oxygen vacancy with incorporated hydrogen near the interface between amorphous HfO2 and the amorphous InGaZn4O7 beneath it, a-InGaZn4O7 side of interface 2, d = 0.9 Å / HSE06 (remark: one site in one model; the passivant doesn't stay bonded at the defect; a nearby site is lower; a lower state of another sort isn't counted; includes a wider rearrangement of the stack; not checked against measurements) / E_b(H) referenced to H interstitial 5.8 Å inside a-InGaZn4O7, bound > 0, E_F = E_C of a-InGaZn4O7 0.99 eV